{"formula": "gallium monoarsenide", "sg": "No. 216", "case": "uniaxial tension along [111] superimposed on a constant hydrostatic pressure of 4 GPa, other stress components relaxed, stress and strain relative to the hydrostatic state", "xc": "r2SCAN meta-GGA", "stiffness of the softest long-wavelength acoustic wave (at 15% tensile strain) [GPa]": 19.0}
{"formula": "one Re atom on free-standing monolayer 1H-MoS2 with two neighbouring S vacancies in the upper face", "xc": "RPBE on r2SCAN+rVV10 geometries", "remark": "not checked against measurements; a trap on the path costs more to leave; from below, a trap on the path costs more to leave", "barrier to pass through the sheet from where it lands (from above) [eV]": 3.13, "barrier to pass through the sheet from where it lands (from below) [eV]": 0.02}
{"formula": "reduced-density amorphous InGaZnO4 (ρ = 5.24 g cm⁻³)", "case": "Ga atom (bonded to 4 O at 1.85 to 1.88 Å), quenched structure 8, no defects", "xc": "LAK on r2SCAN geometries", "remark": "such values missed their lab check; a learned potential made the glass", "quadrupole coupling C_Q of ⁷¹Ga [MHz]": -7.1}
{"formula": "h-BN", "sg": "P63/mmc", "case": "interstitial Ar", "xc": "HSE06 hybrid DFT", "remark": "a lower state may be missing; this method missed its lab check", "only stable charge [e]": 0.00}
{"formula": "alpha-quartz silicon(IV) oxide", "sg": "No. 154", "case": "V(Si), total spin moment of 0 μB in the 0 charge state and 1 μB in the -1 charge state, with a metastable structure in the -1 charge state", "xc": "HSE06 hybrid DFT", "remark": "a lower electronic state was found; one charge is never the lowest (negative U); such values missed their lab check", "relaxation energy (charge 0, from the geometry of charge -1) [eV]": 3.64}
{"formula": "amorphous Al2O3 with 7.2 OH per nm²", "case": "tricarbonyl(cycloheptatriene)molybdenum adsorbed on a full inhibitor layer of aniline (bound by aniline + OH* → C6H6N* + H2O; 4.5 per nm²), 1.11 nm² cell", "xc": "transition-state theory on r2SCAN+rVV10", "remark": "not checked against measurements; one patch of a glass that a learned potential made; the slab has a lower form; with estimated vibrations", "log10 of the rate constant of molecular desorption in s⁻¹ (150 °C)": 12.3}
{"formula": "SiF2 on clean Ir(111)", "case": "associative (non-dissociative) adsorption at 0.98 nm⁻²", "xc": "r2SCAN+rVV10", "deformation energy of the surface [eV]": 0.15, "deformation energy of the adsorbate [eV]": 0.00, "interaction energy of the deformed adsorbate and surface [eV]": -3.82, "nonlocal dispersion term of the adsorption energy [eV]": -0.28, "zero-point energy change on adsorption [eV]": 0.07, "highest harmonic wavenumber of the adsorbate [cm-1]": 892}
{"formula": "Si(100)-(2×1):H with one H per dimer atom", "case": "(cyclopentadienyl)trimethoxohafnium adsorbed, 1.18 nm² supercell", "xc": "r2SCAN+rVV10", "shortest distance from the molecule's Hf to the surface's H [Å]": 3.20}